Computed values

CsRbAl2S4 (space group C2) (-3% uniaxial strain along [010]) was studied in DFT-r2SCAN, where its calculated energy gap equals 4.01 eV. Within DFT-r2SCAN, Ta2Cu (space group I4/mmm) is found to have a cell volume per atom of 16.0 Å^3/atom. Rb2KAu3Bi2 (space group R-3m) (at 1 GPa) was studied in DFT-PBEsol, where its lattice parameter a equals 6.230 Å, its c equals 21.95 Å, its volumetric mass density equals 8.228 g/cm3, its average nearest-neighbor distance ⟨dNN⟩ equals 3.073 Å, its shortest K nearest-neighbour distance equals 3.925 Å and its first-shell K bond distance (max.) equals 4.086 Å. BaSrTiTe4 (space group P21/m) was studied in PET-OMat-S (machine-learned potential), where its highest Γ-point phonon frequency of the simulation cell equals 308.0 cm-1. When unstrained KTaO3 (Pm-3m) is measured, the electronic permittivity is 4.592. When unstrained KTaO3 (cubic perovskite, Pm-3m) is measured, the refractive index is 2.24 (single crystal, paraelectric phase). Within DFT-PBEsol, KTaO3 (space group Pm-3m) (+2.4% uniaxial strain along [001], other dimensions held) is found to have a lowest Γ-point phonon frequency excluding acoustic modes (imaginary reported as negative) of -199.1 cm-1, an average electronic part of the relative permittivity of 5.512, a static refractive index n(0) averaged over directions of 2.348 and a signed birefringence (nε − nω) of 0.018. Within DFT-PBEsol, CrCoNi3 (space group Cm) is found to have an enthalpy of formation of 0.01 eV per atom. AlN (space group P42/mnm) (-1.5% uniaxial strain along [110]) was studied in MEAM (force field) (remark: doubtful: it relaxed to a cell whose proportions differ from the given one's by over 8%), where its total energy per atom referenced to zero strain equals 1.269 meV/atom and its axial stress under uniaxial loading (tensile positive) equals -2.502 GPa. Cd4Hg2Se2TeS3 (space group C2) was studied in CAM-B3LYP, where its calculated minimum direct band gap equals 3.470 eV.